DFT results

[HSE06] gallium arsenide, O_As-As_Ga pair, charge 0, spin 1/2, about C3v symmetry, nucleus: Ga with 4 As at 2.45 to 2.49 Å, 6.82 Å from the atom with the most spin, mean of 6 alike (remark: this charge is never the stable one; the cell is far too small for this state; the isotropic part lacks core polarization): isotropic ⁶⁹Ga hyperfine coupling a = 118 MHz, axial ⁶⁹Ga hyperfine coupling b (A∥ = a + 2b) = 1.96 MHz
[HSE06] β-Ga2O3 (space group C2/m), Zn on Ga's site next to Zr on Ga's site, charge +1, spin 1/2, on the Ga site with 4 O at a mean 1.84 Å and the Ga site with 6 O at a mean 2.00 Å, about C1 symmetry, nucleus: Ga with 4 O at 1.83 to 1.88 Å, 3.25 Å from the atom with the most spin (remark: the isotropic part lacks core polarization): isotropic ⁶⁹Ga hyperfine coupling a = -29.1 MHz, axial ⁶⁹Ga hyperfine coupling b (A∥ = a + 2b) = 0.50 MHz
[HSE06] gallium nitride, Sn_Ga-Ca_Ga pair, charge +1, spin 1/2, about C1 symmetry, nucleus: Ga with 4 N at 1.92 to 1.99 Å, 1.99 Å from the atom with the most spin (remark: the isotropic part lacks core polarization): isotropic ⁶⁹Ga hyperfine coupling a = -79.7 MHz, axial ⁶⁹Ga hyperfine coupling b (A∥ = a + 2b) = -2.07 MHz